Q: What does PBE0 give for Cs₂KRbS₆ (Cm)?
A: The calculated minimum vertical band gap is 3.352 eV.

Q: What does HSE06 give for ZrMoWO8 (Cm) (-0.75% uniaxial strain along [010])?
A: The calculated energy gap is 4.2 eV.

Q: What does PBEsol give for K₄CuAgSbBi (Cm)?
A: The conduction-band effective mass is 0.27 m_e.

Task: estimate the PBEsol result for Na₂PbMnP₂O₈ (P-3m1).
Answer: largest atomic spin magnetic moment 4.477 μB

Q: What does WC give for CuPdCo₂O₄ (P2/m) (remark: doubtful: it includes the strain energy of another functional's geometry)?
A: The formation enthalpy is -0.9 eV per atom.

Task: estimate the N12 result for La2C2N4ClF (Pm).
Answer: formation enthalpy -1.5 eV per atom

Q: What does rev-vdW-DF2 give for Hf₂MoSe₃Te₃ (P3m1)?
A: The formation enthalpy is -0.8 eV per atom.

Q: What does B3LYP give for YCuP₂Se₆ (P-31c)?
A: The calculated minimum vertical band gap is 2.360 eV.

Task: estimate the r²SCAN result for InSnBi (Cm).
Answer: D(E) averaged from about 0.2 eV below to about 0.2 eV above EF 0.478 states/eV per atom and mean Fermi speed 8.565 10⁵ m/s

Task: estimate the r2SCAN+rVV10 result for C₁₀ZnMn₂O₁₀ (P-1).
Answer: calculated minimum vertical band gap 3.499 eV

Task: estimate the PBE0 result for MgPb₃Sn₂S₆ (P3m1).
Answer: calculated energy gap 0.9 eV

Q: What does HSE06+D3(BJ) give for C₆HF₅O (Cc)?
A: The conduction-band effective mass is 0.64 m_e.